Calculated properties

Compound, Space group, Functional, Remark, Energy of mixing from Bi2WO6 and Sb2WO6 in the C2/m structure [meV/atom]
Bi3SbW2O12, "Cm, #8", PET-OMAD-S (machine-learned potential), doubtful: the cell and its end members may not have kept one structure, -0.386
BiSbWO6, "Cm, #8", DFT-LDA, doubtful: it includes the strain energy of another functional's geometry, -5.000